Simulation summary

DFT-r2SCAN run on GaAl5 (space group Cmmm) finished: spectral reflectance R(λ) at 450 nm = 91 %, spectral reflectance R(λ) at 550 nm = 90 %, spectral reflectance R(λ) at 633 nm = 88 %, spectral reflectance R(λ) at 650 nm = 87 %
DFT-r2SCAN run on NaAl(SO4)2 (space group C2/m) finished: electron effective mass along b = 0.48 m₀, me* (13° from a*) = 0.57 m₀, me* (13° from [001]) = 0.58 m₀
r2SCAN+rVV10 run on Cs2Np2ZrSe6 (space group C2/m) finished: total magnetic moment per atom = 0.73 μB per atom
DFT-r2SCAN run on CaNiGa3Ge (space group I4mm) finished: cell volume per atom = 17.5 Å³ per atom
DFT-r2SCAN run on Sr2AlHO3 (space group I4mm) finished: nearest-neighbour Al–O distance = 1.85 Å, nearest-neighbour Al–H distance = 2.38 Å, nearest-neighbour Sr–H distance = 2.49 Å, nearest-neighbour Sr–O distance = 2.53 Å
DFT-r2SCAN run on Mg3Rh2Zn4 (space group C2/m) finished: Im ε_inter at ħω = 3 eV = 16, Im ε_inter at ħω = 5 eV = 7.2
r2SCAN+rVV10 run on Rb2AsI5 (space group I4mm) finished: mh* (ab plane) = 1.6 m₀, c-axis hole mass mh,c = 4.8 m₀
DFT-r2SCAN run on Pd4Si (space group Fdd2) finished: plasma energy = 4.38 eV, rms band velocity at the Fermi level = 4.94 ×10⁵ m/s, ρλ = 13.8 ×10⁻¹⁶ Ω m², plasma frequency along the direction where it is lowest = 4.00 eV, maximum plasma frequency = 5.03 eV, product of resistivity and electron mean free path along the most favourable axis = 10.7 ×10⁻¹⁶ Ω m²